Simulation summary

Q: What does HSE06 give for S on N's site in wurtzite AlN (P63mc) (charge 0, spin 1/2, about Cs symmetry, nucleus: Al with 4 N at 1.86 to 1.90 Å, 4.99 Å from the atom with the most spin, mean of 2 alike) (remark: the isotropic part lacks core polarization)?
A: The smallest-magnitude principal component of A(²⁷Al) is 37.4 MHz, the ²⁷Al principal hyperfine constant Aii (middle in magnitude) is 37.5 MHz and the largest-magnitude principal component of A(²⁷Al) is 41.9 MHz.